r²SCAN+U and HSE06 gives MoO(PO4) (Cc) a second-order elastic constant C11 of 250 GPa, a second-order elastic constant C12 of 37.8 GPa, a second-order elastic constant C13 of 80.7 GPa, a second-order elastic constant C22 of 69.2 GPa, a second-order elastic constant C23 of 16.0 GPa and a second-order elastic constant C33 of 124 GPa.

r2SCAN meta-GGA predicts that MgBeS2 (Cm) has a second-order elastic constant C46 of 10.1 GPa.

r²SCAN and HSE06 gives AgMgP2O7 (C2) a second-order elastic constant C44 of 73.6 GPa, a second-order elastic constant C55 of 66.7 GPa, a second-order elastic constant C66 of 42.1 GPa, a second-order elastic constant C15 of 8.3 GPa, a second-order elastic constant C25 of 32.5 GPa and a second-order elastic constant C35 of 32.3 GPa.

r²SCAN+rVV10 and r²SCAN gives SrZnSnSe4 (Ama2) a second-order elastic constant C11 of 55.4 GPa, a second-order elastic constant C12 of 21.2 GPa, a second-order elastic constant C13 of 23.1 GPa, a second-order elastic constant C22 of 65.2 GPa, a second-order elastic constant C23 of 20.9 GPa and a second-order elastic constant C33 of 84.8 GPa.

r²SCAN and HSE06 gives HgCo(SCN)4 (I-4) a second-order elastic constant C11 of 27.9 GPa, a second-order elastic constant C12 of 6.4 GPa, a second-order elastic constant C13 of 7.0 GPa, a second-order elastic constant C33 of 6.3 GPa, a second-order elastic constant C44 of 4.6 GPa and a second-order elastic constant C66 of 2.4 GPa.

r2SCAN meta-GGA predicts that Li2CuSb (F-43m) has a second-order elastic constant C11 of 82.0 GPa, a second-order elastic constant C12 of 45.2 GPa and a second-order elastic constant C44 of 65.2 GPa.

r2SCAN meta-GGA gives Pb3ZrTi2O9 (Cm) a second-order elastic constant C46 of 6.8 GPa.

r²SCAN+U and HSE06 predicts that MnAlW2O8 (Pc) has a second-order elastic constant C11 of 316 GPa, a second-order elastic constant C12 of 127 GPa, a second-order elastic constant C13 of 138 GPa, a second-order elastic constant C22 of 293 GPa, a second-order elastic constant C23 of 145 GPa and a second-order elastic constant C33 of 259 GPa.